* tetragonal ScVRu<sub>2</sub>(110) slab [#123]: DFT-r2SCAN vacuum work function 4.17 eV
* hexagonal Ti<sub>2</sub>AsTe(0001) slab [#187]: DFT-r2SCAN vacuum work function 4.57 eV
* orthorhombic Hf<sub>2</sub>N(210) slab [#58]: DFT-r2SCAN vacuum work function 3.93 eV
* orthorhombic AcCdSbSe(103) slab [#59]: r2SCAN+rVV10 vacuum work function 3.65 eV
* orthorhombic BaIrSb<sub>2</sub>(001) slab [#63]: DFT-r2SCAN vacuum work function 3.61 eV
* hexagonal TmPtAs(11-22) slab [#187]: DFT-r2SCAN vacuum work function 4.10 eV
* cubic MgCuAs(100) slab [#216]: DFT-r2SCAN vacuum work function 3.81 eV
* Ti2FeCo3GaGe [P4/nmm], (101) surface: DFT-r2SCAN vacuum work function 3.88 eV
* Ti7In2Ga2B8 [P-6m2], (0001) surface: DFT-r2SCAN vacuum work function 4.19 eV
* tetragonal Zr<sub>2</sub>O<sub>3</sub>(103) slab [#137]: DFT-r2SCAN vacuum work function 3.49 eV
* cubic Ni<sub>4</sub>SnSb<sub>12</sub>(310) slab [#204], ISPIN = 1: DFT-r2SCAN vacuum work function 4.45 eV
* monoclinic Cu<sub>9</sub>Ta<sub>8</sub>O<sub>24</sub>(11-2) slab [#12]: DFT-r2SCAN vacuum work function 4.49 eV
* orthorhombic Fe<sub>5</sub>Co<sub>4</sub>Ge(151) slab [#65]: DFT-r2SCAN vacuum work function 4.82 eV
* monoclinic Cu<sub>6</sub>Au<sub>3</sub>Ge(001) slab [#11]: DFT-r2SCAN vacuum work function 4.74 eV
* trigonal Ir<sub>3</sub>Si<sub>2</sub>(01-11) slab [#164]: DFT-r2SCAN vacuum work function 5.09 eV
* tetragonal La<sub>2</sub>InGe<sub>2</sub>(310) slab [#127]: r2SCAN+rVV10 vacuum work function 3.30 eV
* orthorhombic Zr<sub>2</sub>S(201) slab [#62]: r2SCAN+rVV10 vacuum work function 3.61 eV
* monoclinic BaCaSn<sub>2</sub>(001) slab [#11]: DFT-r2SCAN vacuum work function 2.00 eV
* rhombohedral GdRh<sub>3</sub>(01-12) slab [#166]: DFT-r2SCAN vacuum work function 4.02 eV
* Pd2Pt3Al2 [Ibam], (011) surface: DFT-r2SCAN vacuum work function 4.90 eV
* orthorhombic K<sub>4</sub>Nb<sub>9</sub>O<sub>16</sub>(100) slab [#42]: DFT (LDA) vacuum work function 2.45 eV
* NiIr3Si2 [P-4m2], (111) surface, no spin: DFT-r2SCAN vacuum work function 5.19 eV
* trigonal InHf<sub>3</sub>Se<sub>6</sub>(0001) slab [#162]: r2SCAN+rVV10 vacuum work function 3.92 eV
* tetragonal Pd<sub>2</sub>GaSn<sub>3</sub>(110) slab [#122]: DFT-r2SCAN vacuum work function 4.50 eV
* trigonal Fe<sub>2</sub>Al(01-12) slab [#164]: DFT-r2SCAN vacuum work function 4.29 eV
* Mo3NiPt2 [Cmmm], (130) surface: DFT-r2SCAN vacuum work function 4.63 eV
* tetragonal ZrSnTe(001) slab [#129]: r2SCAN+rVV10 vacuum work function 4.74 eV
* orthorhombic Ac<sub>3</sub>P<sub>2</sub>S(010) slab [#71]: r2SCAN+rVV10 vacuum work function 2.35 eV
* tetragonal Sc<sub>2</sub>NiAl<sub>4</sub>Ge<sub>2</sub>(114) slab [#139], ISPIN = 1: DFT-r2SCAN vacuum work function 4.46 eV
* tetragonal TaW<sub>2</sub>Pd(211) slab [#131]: DFT-r2SCAN vacuum work function 4.32 eV
* monoclinic Pd<sub>5</sub>B<sub>2</sub>(111) slab [#15]: DFT-r2SCAN vacuum work function 4.48 eV
* tetragonal TaW<sub>4</sub>GeB<sub>2</sub>(102) slab [#140]: DFT-r2SCAN vacuum work function 4.37 eV